DFT results

Experiment gives BaNiS2 (P4/nmm) a density of 4.93 g/cm³ (tetragonal, single crystal, from cell volume, X-ray). r2SCAN+rVV10 gives tetragonal BaNiS2 (#129) a ρ_calc of 4.93 g cm⁻³, a cohesive energy (E_coh) of 4.78 eV/atom and a density of states at the Fermi level of 0.26 per eV per atom. When Rb2S (Fm-3m) is measured, the density is 2.9 g/cm³ and the cohesive energy is 192 kcal/mol (298 K). r2SCAN+rVV10 predicts that orthorhombic Rb2S (#62) has a ρ_calc of 3.30 g cm⁻³, a formation energy ΔEcp relative to the most competing phases of -424 meV/atom and a cohesive energy (E_coh) of 2.81 eV/atom. r2SCAN+rVV10 predicts that monoclinic Ba2GeSe4 (#11) has a ρ_calc of 5.13 g cm⁻³, a formation energy ΔEcp relative to the most competing phases of -47 meV/atom and a cohesive energy (E_coh) of 4.36 eV/atom. r2SCAN meta-GGA gives tetragonal Cu2Lu4NiY (#123) a ρ_calc of 9.33 g cm⁻³, a formation energy ΔEcp relative to the most competing phases of 45 meV/atom, a cohesive energy (E_coh) of 4.45 eV/atom and a density of states at the Fermi level of 0.89 per eV per atom. DFT (PBE) gives hexagonal TeY (#194) a ρ_calc of 6.06 g cm⁻³, a formation energy ΔEcp relative to the most competing phases of 16 meV/atom, a cohesive energy (E_coh) of 4.64 eV/atom and a density of states at the Fermi level of 0.76 per eV per atom. r2SCAN meta-GGA predicts that trigonal Au3CsS2 (#164) has a ρ_calc of 7.26 g cm⁻³, a formation energy ΔEcp relative to the most competing phases of -35 meV/atom and a cohesive energy (E_coh) of 3.38 eV/atom. r2SCAN meta-GGA gives tetragonal PtSiSr (#109) a ρ_calc of 7.59 g cm⁻³, a cohesive energy (E_coh) of 5.02 eV/atom and a density of states at the Fermi level of 0.397 per eV per atom. r2SCAN meta-GGA gives rhombohedral HLi2Pt (#166) a ρ_calc of 8.15 g cm⁻³, a formation energy ΔEcp relative to the most competing phases of 19 meV/atom, a cohesive energy (E_coh) of 3.33 eV/atom and a density of states at the Fermi level of 0.15 per eV per atom. r2SCAN+rVV10 gives monoclinic C2MgNbO5 (#12) a ρ_calc of 3.09 g cm⁻³, a formation energy ΔEcp relative to the most competing phases of 261 meV/atom and a cohesive energy (E_coh) of 6.26 eV/atom. r2SCAN meta-GGA gives cubic MgSiZn (#216) a ρ_calc of 3.51 g cm⁻³, a formation energy ΔEcp relative to the most competing phases of 78 meV/atom and a density of states at the Fermi level of 0.08 per eV per atom. r2SCAN+rVV10 predicts that LuCd2Sn (P4/mmm) has a ρ_calc of 9.61 g cm⁻³, a formation energy ΔEcp relative to the most competing phases of -34 meV/atom, a cohesive energy (E_coh) of 3.07 eV/atom and a density of states at the Fermi level of 0.27 per eV per atom. Experimentally, HPd (Fm-3m) has a cohesive energy of 3.29 eV per atom. r2SCAN meta-GGA predicts that tetragonal HPd (#131) has a ρ_calc of 9.53 g cm⁻³, a formation energy ΔEcp relative to the most competing phases of -35 meV/atom, a cohesive energy (E_coh) of 3.32 eV/atom and a density of states at the Fermi level of 0.26 per eV per atom. r2SCAN meta-GGA predicts that LaPtSi3 (I4mm) has a ρ_calc of 7.56 g cm⁻³, a formation energy ΔEcp relative to the most competing phases of -2 meV/atom, a cohesive energy (E_coh) of 5.60 eV/atom and a density of states at the Fermi level of 0.25 per eV per atom. r2SCAN meta-GGA gives Ti3W2Zn (P-3m1) a ρ_calc of 10.20 g cm⁻³, a formation energy ΔEcp relative to the most competing phases of 137 meV/atom, a cohesive energy (E_coh) of 5.23 eV/atom and a density of states at the Fermi level of 0.96 per eV per atom. r2SCAN meta-GGA predicts that Na3Pb2La3Se8 (C222) has a ρ_calc of 5.54 g cm⁻³, a formation energy ΔEcp relative to the most competing phases of 5 meV/atom and a cohesive energy (E_coh) of 4.24 eV/atom. In the lab, BiCl3 (Pna21) shows a density of 4.75 g/cm³ (printed as specific gravity). r2SCAN+D4 predicts that orthorhombic BiCl3 (#71) has a ρ_calc of 4.34 g cm⁻³ and a formation energy ΔEcp relative to the most competing phases of 30 meV/atom. r2SCAN+U predicts that hexagonal CoGaLi2O4 (#186) has a ρ_calc of 4.91 g cm⁻³ and a formation energy ΔEcp relative to the most competing phases of 59 meV/atom. r2SCAN meta-GGA gives orthorhombic N5Nb2V (#63) a ρ_calc of 5.28 g cm⁻³, a formation energy ΔEcp relative to the most competing phases of 174 meV/atom and a cohesive energy (E_coh) of 6.07 eV/atom. DFT (PBEsol) predicts that tetragonal Ga2Hg2Sr (#139) has a ρ_calc of 8.91 g cm⁻³ and a density of states at the Fermi level of 0.40 per eV per atom. DFT (PBEsol) predicts that cubic CaGaLi2 (#225) has a ρ_calc of 2.66 g cm⁻³ and a density of states at the Fermi level of 0.74 per eV per atom. r2SCAN meta-GGA gives cubic Ag2AlLi (#225) a ρ_calc of 6.68 g cm⁻³, a formation energy ΔEcp relative to the most competing phases of -31 meV/atom, a cohesive energy (E_coh) of 2.95 eV/atom and a density of states at the Fermi level of 0.26 per eV per atom. In the lab, InPS4 (I-4) shows a density of 3.16 g/cm³ (tetragonal). r2SCAN meta-GGA predicts that InPS4 (I-4) has a ρ_calc of 3.04 g cm⁻³, a formation energy ΔEcp relative to the most competing phases of -7 meV/atom and a cohesive energy (E_coh) of 3.43 eV/atom. r2SCAN meta-GGA gives MgPdH (P4/mmm) a ρ_calc of 6.17 g cm⁻³, a formation energy ΔEcp relative to the most competing phases of 17 meV/atom and a density of states at the Fermi level of 0.19 per eV per atom. r2SCAN+rVV10 gives tetragonal BaO4SrTi (#107) a ρ_calc of 5.57 g cm⁻³, a formation energy ΔEcp relative to the most competing phases of 12 meV/atom and a cohesive energy (E_coh) of 6.29 eV/atom.